First-principles data

Q: What does rSCAN give for S substituting for Te (site 1 of 3) in Pt2Te3 in R-3m (16.7% S)?
A: The average DOS within approximately ±0.4 eV of the Fermi level is 0.318 states/eV per atom.

Task: estimate the DFT-PBEsol result for a silver atom occupying a copper lattice site (site 1 of 2) in ZnCu6Ni in P4/mmm, no. 123 (1 in 24).
Answer: average DOS within approximately ±0.4 eV of the Fermi level 0.369 states/eV per atom